Computed values

bare monoclinic ZrO2(-111), surface O atom (bonded to 2 Zr, and to P of the adsorbate; 0.2 Å above the adsorbate-free surface's top heavy atom) beside reacted PCl3 (split into Cl2P (on O and Zr) and Cl (on Zr)), coverage 0.75 per nm² by r2SCAN+rVV10 (remark: other products may be lower) -> distance from O to its nearest bonded Zr neighbour 2.25 Å, d_max(O–Zr) 2.36 Å, oxygen–phosphorus bond distance to the adsorbate 1.55 Å